Formula  Space group  System  Method  Remark  Result
HfZrSe2Te2  P3m1  neutral Te-on-Se antisite (site 2 of 4), 48-atom cell  rVV10  -  avg. 1NN radial relaxation around the defect (+ outward, − inward) 0.066 Å; maximum host-atom displacement 0.078 Å
Sc2ZrN3  P-3m1  (10-10) surface, 11.0 Å film  MS1  doubtful: it includes the strain energy of another functional's geometry  surface energy 2.71 J/m2
Mg2SiO4  P-3m1  Pd substituting for Mg (site 1 of 2), 1 in 8  LAK  -  net spin magnetisation per cell 2 μ_B; largest on-site spin moment 1.526 μ_B
CoNi₂Al₄(0001) slab  R3̄m, No. 166  12.9 Å thick film  DFT (PBEsol)  -  calculated energy band gap 0.00 eV
Cu2Sb-type MnAlGe  P4/nmm, No. 129  chromium dopant on a manganese site (Cr_Mn), 1 in every 8 substituted  HSE12s  -  electronic DOS in a window of about ±0.4 eV centered on the Fermi energy 0.259 states/eV per atom; DOS spin polarization near EF -19.52 %; net spin magnetisation per cell 27.84 μ_B; largest on-site spin moment 3.860 μ_B
ordered W₃Se₁.₅S₀.₅  Amm2, No. 38  -  optB88-vdW  doubtful: it includes the strain energy of another functional's geometry  formation energy per atom 0.12 eV atom⁻¹
Li4CuCl5  R3m  -  DFT (r2SCAN)  -  formation energy per atom -1.76 eV atom⁻¹
LaTeSe₂O(100) slab  P4/nmm, No. 129  8.2 Å thick film  DFT (r2SCAN)  -  surface energy 0.64 J/m2
Hf4TiSSe9  Cm  -  r2SCAN+D3(BJ)  -  formation energy per atom -1.52 eV atom⁻¹
β-GaTe  -  -  DFT (PBEsol)  -  calculated E_LUMO − E_HOMO 0.195 eV
ordered Mg₀.₂₅Cd₁.₇₅Si  P4̄3m, No. 215  -  PET-OMAD-S (machine-learned potential)  -  polycrystalline shear modulus in the Voigt-Reuss-Hill approximation 18.03 GPa; polycrystalline Young's modulus (Hill) 49.36 GPa; max. Γ phonon freq. (computed cell) 267.1 cm-1; mixing energy relative to Mg₂Si and Cd₂Si in the Fm3̄m structure -5.631 meV per atom; Hill-averaged Poisson ratio 0.369; longitudinal sound velocity vl (polycrystalline) 3.811 km s⁻¹
1T-PdTe₂  -  beryllium dopant on a palladium site (Be_Pd), 1 in every 9 substituted  DFT (r2SCAN)  -  electronic DOS in a window of about ±0.4 eV centered on the Fermi energy 0.438 states/eV per atom
Hf3WC4  C2/m  -  DFT (r2SCAN)  -  mean atomic volume 11.9 A^3/atom
Ga₈PAs₄Sb₃  Cm, No. 8  neutral arsenic vacancy (V_As) (site 4 of 4), vs. pure elements, 32 atoms/cell  r2SCAN-L  doubtful: it includes the strain energy of another functional's geometry  E_f 2.90 eV
V7Ge  I4/mmm  -  DFT (PBEsol)  -  elastic stiffness coefficient c33 268.9 GPa; elastic stiffness coefficient c44 46.91 GPa; Hill-averaged Poisson ratio 0.373; longitudinal sound velocity vl (polycrystalline) 6.264 km s⁻¹; aggregate shear-wave velocity VS 2.822 km s⁻¹; Debye temperature from elastic wave velocities 402.2 K
CrGe2  Pnma  (001) surface, 16.3 Å film  DFT-LDA  doubtful: it includes the strain energy of another functional's geometry  surface energy 2.25 J/m2